Simulation summary

SevenNet-0 (machine-learned potential) gives hexagonal Sn3Nb5C (P63/mcm) a heat of formation of -0.25 eV per atom.
GGA-PBEsol predicts that triclinic SnZnAg2S2Te2 (P1) has a heat of formation of -0.18 eV per atom.
PET-OMat-S (machine-learned potential) predicts that monoclinic Pt3CoCa2 (C2/m) has a heat of formation of -0.73 eV per atom.
r²SCAN gives monoclinic GaIn2Sb3 (C2/m) (remark: doubtful: it relaxed to a cell whose proportions differ from the given one's by over 8%) a heat of formation of -0.02 eV per atom.
SCAN+rVV10 gives Ge5Si3C6 (Cm) (remark: doubtful: it includes the strain energy of another functional's geometry) a heat of formation of 0.45 eV per atom.
rev-vdW-DF2 predicts that orthorhombic TaSiC2 (Pmm2) has a heat of formation of 0.45 eV per atom.
MACE-MPA-0 (machine-learned potential) predicts that tetragonal AlIn4P3Sb2 (I-4m2) has a heat of formation of -0.18 eV per atom.
r²SCAN predicts that monoclinic Al4W2NbTa2 (C2/m) has a heat of formation of -0.16 eV per atom.
WC gives orthorhombic Pd3Ni3V2 (Fmmm) (remark: doubtful: it includes the strain energy of another functional's geometry) a heat of formation of -0.14 eV per atom.
r²SCAN gives orthorhombic TiW3S6Te2 (Imm2) (remark: doubtful: it includes the strain energy of another functional's geometry) a heat of formation of -0.78 eV per atom.
MACE-MPA-0 (machine-learned potential) predicts that tetragonal Al3Cu2 (I4/mmm) has a heat of formation of -0.12 eV per atom.
PET-MAD-S 1.6 (machine-learned potential) predicts that tetragonal Zn4Sr2GeSi3 (P-4m2) has a heat of formation of -0.36 eV per atom.